First-principles data

r2SCAN meta-GGA gives orthorhombic ordered Mo₀.₅W₀.₅Cr₂ in Pmma, No. 51 (2 + 2 superlattice) an average nearest-neighbor distance around Mo (CN = 16) of 2.832 Å.